At the r²SCAN level, a Ga substitutional on Al (GaAl) (next to 4 Al and 8 Ti) in Ti₃TaAl₄ (space group No. 123) (1 in every 16 substituted) shows a substitution energy E_sub of -0.15 eV.

At the PET-OMat-S (machine-learned potential) level, Nb substituting for Ta in TaIr2 (space group Pnma) (1 in 8) shows a substitution energy E_sub of 0.29 eV.

According to LDA, Al substituting for Si (next to 5 Ni and 4 Pt) in PtNi3Si2 (space group P4mm) (1 in 8) (remark: doubtful: it includes the strain energy of another functional's geometry) has a substitution energy E_sub of 0.02 eV.

According to GGA-PBEsol, a Mo substitutional on Al (MoAl) in aluminum diboride (space group No. 191) (1 in every 24 substituted) (remark: doubtful) has a substitution energy E_sub of -1.02 eV.

At the r²SCAN+rVV10 level, As substituting for Co in hcp Co (space group P63/mmc) (1 in 36) shows a substitution energy E_sub of 0.06 eV.

At the SCAN+rVV10 level, Cl substituting for C (site 1 of 2) in graphite (C) (space group P63/mmc) (1 in 48) (remark: doubtful: the cell's symmetry or starting geometry may have kept it from a lower structure) shows a substitution energy E_sub of 9.97 eV.

According to r²SCAN, a Cd substitutional on Ca (CdCa) in CaRhGe₃ (space group No. 107) (1 in every 5 substituted) has a substitution energy E_sub of 3.05 eV.

At the SevenNet-0+D3(BJ) (machine-learned potential) level, Cu substituting for Ag in CaAg2O4 (space group I41/a) (1 in 8) shows a substitution energy E_sub of -1.03 eV.

At the MACE-MPA-0 (machine-learned potential) level, a Pd substitutional on B (PdB) (site 2 of 4) in B₃Si (space group No. 74) (1 in every 24 substituted) shows a substitution energy E_sub of 1.99 eV.

According to SOGGA, a Mn substitutional on Ti (MnTi) in TiCr₂ (space group No. 227) (1 in every 8 substituted) has a substitution energy E_sub of 1.27 eV.

At the r²SCAN level, a Te substitutional on I (TeI) (3-fold site) in RbBeI₃ (space group No. 12) (1 in every 18 substituted) shows a substitution energy E_sub of 1.74 eV.

According to r²SCAN, In substituting for Sc in Sc2Zr3N4 (space group P-3m1) (1 in 8) has a substitution energy E_sub of 5.63 eV.

According to r²SCAN+SOC, an Al substitutional on Ge (AlGe) in YPt₂Ge (space group No. 62) (1 in every 8 substituted) (remark: doubtful: it includes the strain energy of another functional's geometry) has a substitution energy E_sub of -0.72 eV.

At the PET-OMat-S (machine-learned potential) level, a N substitutional on Se (NSe) in Ba₂Zn₂O₂SeTe (space group No. 156) (1 in every 4 substituted) shows a substitution energy E_sub of 3.01 eV.

According to HSE, a Sb substitutional on P (SbP) in BaScP₂O₈ (space group No. 164) (1 in every 6 substituted) (remark: doubtful: it includes the strain energy of another functional's geometry) has a substitution energy E_sub of 5.89 eV.

According to LDA, a C substitutional on P (CP) in Ti₄N₂PSb (space group No. 187) (1 in every 4 substituted) (remark: doubtful: it includes the strain energy of another functional's geometry) has a substitution energy E_sub of 2.55 eV.

At the r²SCAN level, a vanadium substitutional on Nb (site 2 of 2) in α-diniobium carbide (space group No. 62) (1 in every 16 substituted) shows a substitution energy E_sub of 0.38 eV.

At the PET-MAD-S 1.6 (machine-learned potential) level, a Sb substitutional on Ge (SbGe) (site 3 of 5) in Ge₅Si₂C (space group No. 6) (1 in every 20 substituted) shows a substitution energy E_sub of 0.48 eV.

According to GGA-PBEsol, As substituting for Se in Fr2PdSe2 (space group Immm) (1 in 14) has a substitution energy E_sub of 1.48 eV.

At the vdW-DF level, a Cu substitutional on Ir (CuIr) in IrRh (space group No. 166) (1 in every 16 substituted) (remark: doubtful: it includes the strain energy of another functional's geometry) shows a substitution energy E_sub of 0.14 eV.

According to r²SCAN+SOC, a Hf substitutional on Ca (HfCa) in Ca₂YAu₂AgIn₃ (space group No. 8) (1 in every 6 substituted) (remark: doubtful: it includes the strain energy of another functional's geometry) has a substitution energy E_sub of 0.89 eV.

According to r²SCAN+rVV10, a Sn substitutional on P (SnP) (next to 4 In) in In₃Ga₄P₄As₃ (space group No. 160) (1 in every 12 substituted) has a substitution energy E_sub of 2.06 eV.

According to r²SCAN, Si substituting for Al in MnAlF5 (space group Cmcm) (1 in 6) has a substitution energy E_sub of 5.08 eV.

According to r²SCAN, a Zn substitutional on Cu (ZnCu) in Ni₃CuAl₆ (space group No. 156) (1 in every 4 substituted) has a substitution energy E_sub of 0.66 eV.